Computed values

* rhombohedral lithium indium oxide (R3m, rhombohedral): DFT (PBEsol) cell volume per atom 11.5 Å³/atom
* hexagonal Cr$_2$AlB (P6$_3$/mmc, hexagonal), +0.8% uniaxial strain along [11-20]: r2SCAN meta-GGA cell volume per atom 11.3 Å³/atom
* cubic Ba$_2$AgSb (Fm$\bar{3}$m, cubic): DFT-LDA cell volume per atom 32.6 Å³/atom
* orthorhombic ordered GaP$_{0.2}$As$_{0.8}$ (Imm2, orthorhombic): DFT (PBEsol) cell volume per atom 22.1 Å³/atom
* orthorhombic ordered In$_{0.25}$Al$_{0.75}$P$_{0.25}$As$_{0.75}$ (Pmm2, orthorhombic), at 2 GPa: r2SCAN+D3(BJ)-ATM cell volume per atom 22.7 Å³/atom
* orthorhombic YSc$_2$InN$_4$ (Pmm2, orthorhombic): SevenNet-0 (machine-learned potential) cell volume per atom 12.8 Å³/atom
* rhombohedral ordered Mg$_{0.2}$Hg$_{0.8}$Se$_{0.4}$Te$_{0.6}$ (R3m, rhombohedral): OFR2 cell volume per atom 32.1 Å³/atom
* monoclinic ordered InP$_{0.8}$Sb$_{0.2}$ (Cm, monoclinic), +1% uniaxial strain along [100]: DFT (PBEsol) cell volume per atom 27.2 Å³/atom